{"compound": "dissociative ionization of gaseous B(OH)₂ to B(OH)⁺ + OH + 2e⁻ by electron impact", "method": "ωB97M-V//ωB97X-D3(BJ)", "remark": "not checked against measurements", "reaction threshold energy from thermochemistry at 0 K [eV]": 13.80}
{"compound": "the gas-phase ion-pair formation e⁻ + TeMe(SH) → TeMe⁺ + SH⁻ + e⁻", "method": "B2GP-PLYP-D3(BJ)//ωB97X-D3(BJ)", "remark": "not checked against measurements", "reaction threshold energy from thermochemistry at 0 K [eV]": 8.28}
{"compound": "polar dissociation of an isolated PbBr₃ molecule to PbBr₂⁺ and Br⁻ by electron impact", "method": "B2GP-PLYP-D3(BJ)//ωB97X-D3(BJ)", "remark": "not checked against measurements", "reaction threshold energy from thermochemistry at 0 K [eV]": 6.89}
{"compound": "gas-phase dissociative ionization e⁻ + SiPh(OMe)3 → SiPh(OMe)2⁺ + OCH3 + 2 e⁻", "method": "ωB97M-V//ωB97X-D3(BJ)", "remark": "not checked against measurements", "reaction threshold energy from thermochemistry at 0 K [eV]": 10.84}
{"compound": "gas-phase dissociative electron attachment e⁻ + GeEt3 → GeEt2⁻ + C2H5", "method": "r2SCAN-D4//ωB97X-D3(BJ)", "remark": "not checked against measurements", "reaction threshold energy from thermochemistry at 0 K [eV]": 1.10}
{"compound": "the gas-phase dissociative electron attachment e⁻ + PtH2 → PtH + H⁻", "method": "r2SCAN-D4//ωB97X-D3(BJ)", "remark": "not checked against measurements; includes a large, rough spin-orbit shift", "reaction threshold energy from thermochemistry at 0 K [eV]": 2.52}
{"compound": "gas-phase ion-pair formation e⁻ + GaMeBr → GaMe⁺ + Br⁻ + e⁻", "method": "CCSD(T)//ωB97X-D3(BJ)", "remark": "not checked against measurements", "reaction threshold energy from thermochemistry at 0 K [eV]": 6.91}
{"compound": "gas-phase dissociative ionization e⁻ + SiH2(SMe) → SiH2 + SMe⁺ + 2 e⁻", "method": "B2GP-PLYP-D3(BJ)//ωB97X-D3(BJ)", "remark": "not checked against measurements", "reaction threshold energy from thermochemistry at 0 K [eV]": 11.90}